{"formula": "tetragonal Sc₂CuAu₃", "sg": "P4mm", "xc": "DFT (r2SCAN)", "main component Vzz of the EFG tensor at Cu [×10²¹ V/m²]": -2.07, "ηQ(Cu)": 0.00, "Cu NQCC (absolute value) [MHz]": 11.0, "highest zero-field quadrupole resonance frequency of the Cu nuclei [MHz]": 5.50}
{"formula": "monoclinic Cs₃La₂CeSe₆", "sg": "C2/m", "xc": "r²SCAN+rVV10", "main component Vzz of the EFG tensor at La [×10²¹ V/m²]": 4.79, "ηQ(La)": 0.01, "La NQCC (absolute value) [MHz]": 23.9, "highest zero-field quadrupole resonance frequency of the La nuclei [MHz]": 5.11}
{"formula": "Rb3KTl2F6", "sg": "C2/m", "xc": "r²SCAN shifted to the HSE06 gap", "refractive index n for 589 nm light polarised normal to (001)": 1.66, "refractive index for 589 nm light polarised parallel to the a-axis": 1.67, "refractive index n along [010] at λ = 589 nm": 1.67}
{"formula": "triclinic Fe₃(SO₄)₄·14H₂O", "sg": "P1̄", "xc": "hybrid DFT (HSE06)", "magnitude of the largest Fe magnetic moment within atomic spheres [μB]": 4.09}
{"formula": "Zr8Co2Pt", "sg": "C2/m", "xc": "DFT (r2SCAN)", "main component Vzz of the EFG tensor at Co [×10²¹ V/m²]": 5.14, "ηQ(Co)": 0.71, "Co NQCC (absolute value) [MHz]": 52.2, "highest zero-field quadrupole resonance frequency of the Co nuclei [MHz]": 10.6}
{"formula": "monoclinic CuRuTaO₆", "sg": "Pc", "case": "99Ru Mössbauer resonance", "xc": "DFT (r2SCAN)", "δ(Ru) relative to metallic Ru [mm/s]": 0.00, "electric quadrupole interaction parameter eQV_zz for ruthenium [mm/s]": -0.33, "main component Vzz of the EFG tensor at Ru [×10²¹ V/m²]": -4.21, "ηQ(Ru)": 0.64}
{"formula": "tetragonal SrPb₃F₈", "sg": "I4/mmm", "xc": "DFT (r2SCAN)", "shortest Sr–F distance [Å]": 2.52, "shortest Pb–F distance [Å]": 2.56}
{"formula": "trigonal RbGeSbBr₆", "sg": "P312", "xc": "r²SCAN+rVV10", "m* of holes parallel to the (001) plane [m0]": 11, "hole effective mass along the c axis [m0]": 6.3}
{"formula": "orthorhombic Fe₂Pd₃Cu₃", "sg": "Immm", "xc": "DFT (r2SCAN)", "bulk modulus B [GPa]": 170}
{"formula": "tetragonal LaFeGe₃", "sg": "I4mm", "xc": "DFT (r2SCAN)", "main component Vzz of the EFG tensor at La [×10²¹ V/m²]": 0.60, "ηQ(La)": 0.00, "La NQCC (absolute value) [MHz]": 3.01, "highest zero-field quadrupole resonance frequency of the La nuclei [MHz]": 0.645, "main component Vzz of the EFG tensor at Fe [×10²¹ V/m²]": 0.76, "ηQ(Fe)": 0.00}
{"formula": "orthorhombic Ti₁₂NbSn₃", "sg": "Pmmm", "xc": "DFT (r2SCAN)", "Nb local moment [μB]": 0.07}
{"formula": "triclinic C₁₂H₁₃N₅O₂S", "sg": "P1̄", "xc": "r²SCAN+rVV10 shifted to the HSE06 gap", "lowest photon energy with direct absorption coefficient α_dir ≥ 1 μm⁻¹ [eV]": 3.93, "calculated offset of the absorption onset above the band gap [eV]": 0.01, "lowest photon energy with direct absorption coefficient α_dir ≥ 10 μm⁻¹ [eV]": 4.01, "linear absorption coefficient (direct transitions, 589 nm) [per μm]": 0.00, "theoretical maximum power conversion efficiency of a 0.5 μm thick solar cell from direct absorption [%]": 0.1}
{"formula": "monoclinic ZrTeSe₂", "sg": "P2₁/m", "xc": "r²SCAN+rVV10", "interband ε2 at 0.5 eV": 0.66, "interband ε2 at 0.75 eV": 2.6, "interband ε2 at 1 eV": 3.5, "interband ε2 at 1.25 eV": 7.4, "interband ε2 at 1.5 eV": 11, "interband ε2 at 2 eV": 12}
{"formula": "La3Bi7", "sg": "Cmmm", "xc": "r²SCAN+rVV10", "average atomic basin volume of lanthanum from Bader analysis [Å3]": 24.5, "average atomic basin volume of bismuth from Bader analysis [Å3]": 34.4}
{"formula": "monoclinic Cs₃TlCe₂Te₆", "sg": "C2/m", "xc": "DFT (r2SCAN)", "r2SCAN-calculated gap in the absence of spin-orbit effects [eV]": 0.50}
{"formula": "triclinic C₁₅H₁₄N₂O₆", "sg": "P1̄", "xc": "hybrid DFT (HSE06)", "calculated smallest direct gap [eV]": 3.03, "bandgap calculated with spin–orbit coupling (SOC) [eV]": 3.03}